DFT results

DFT (r2SCAN) run on HfZrIn2 (space group #123) finished: bulk modulus = 103 GPa